Simulation summary

hexagonal MgNbB4 [P6/mmm] by r2SCAN => density ρ 4.71 g/cc, formation energy ΔEcp relative to the most competing phases 11 meV per atom, cohesive energy Ec 6.00 eV/atom, D(EF) 0.34 per eV per atom
AgGe2P3 [Cmc21], (110) surface by r2SCAN => E_vac − E_VBM 4.68 eV
2H-WS2 by Boltzmann equation in r2SCAN+rVV10 => wave-like tunneling fraction of the lattice thermal conductivity at 300 K from the Boltzmann transport equation with r2SCAN 0.02 %, κph anisotropy ratio (max/min, 300 K, r2SCAN-BTE) 52.30, lattice contribution to the thermal conductivity along the least conducting axis at 300 K, calculated by solving the BTE with the r²SCAN functional 3.85 W/m·K, average relative linewidth ⟨Γ/ω⟩ at 300 K from the r2SCAN phonon Boltzmann equation 0.13 %, direction-averaged lattice thermal conductivity κL at 300 K from dispersion-corrected r2SCAN 136.0 W/m·K; vs measured: thermal conductivity = 53 W/(m K) (bilayer)
orthorhombic PF3 [Pnma] by PBE0 => net spin moment 0.00 μ_B/atom
wolframite-type MnMoO4 [P2/c] by r2SCAN+U => G-modulus 40 GPa, Young's modulus E 109 GPa
monoclinic K2W2O7 [P21/c] by r2SCANh => calculated Eg 3.70 eV
rhombohedral InNbO3 [R-3] by HSE06 => calculated Eg 1.09 eV
tetragonal MgAl2GeAs4 [I-4] by r2SCAN => volume per atom 23.7 Å3/atom
monoclinic Pb8Ti8O23 [Pm] by r2SCAN+U => volume per atom 13.3 Å3/atom
ZnSc8Ti9N18 [C2/m] by r2SCAN => G-modulus 185 GPa, Young's modulus E 446 GPa
tetragonal InSn2Br5 [I4/mcm] by r2SCAN+rVV10 => bulk modulus K 18 GPa
orthorhombic LiHo2O3 [Immm] by r2SCAN => bulk modulus K 166 GPa